DFT results

Formula; Symmetry; Case; Method; Result
ordered Ba0.2Ca0.8Te; C2/m; biaxially strained by -3% in the (001) plane; PBEsol; "d_max from Ba to its first coordination shell 3.357 Å; strain along the (001) plane normal 2.141 %"
Ba4SeTe3; Pmmm; at 1.5 GPa; r2SCAN; "d_max from Ba to its first coordination shell 3.521 Å; relative volume change -4.128 %"
BaSi6N8O; Imm2; under 6 GPa pressure; r2SCAN; "d_max from Ba to its first coordination shell 2.790 Å; relative volume change -3.149 %"
ordered Ba0.5Sr0.5Al2S2Se2; C222; under 2 GPa pressure; r2SCAN; "d_max from Ba to its first coordination shell 3.275 Å; relative volume change -5.079 %"
BaSrCaFeO5; Imm2; -; PBEsol; d_max from Ba to its first coordination shell 2.889 Å
Ba3Mg2As4; C2/m; under 1.5 GPa pressure; r2SCAN; "d_max from Ba to its first coordination shell 3.606 Å; relative volume change -3.249 %"
Ba3Sn2O7; Cmmm; -; r2SCAN; d_max from Ba to its first coordination shell 2.935 Å
Ba4SrAu2S7O; Cm; biaxially strained by +3% in the (100) plane; HSE06; d_max from Ba to its first coordination shell 3.949 Å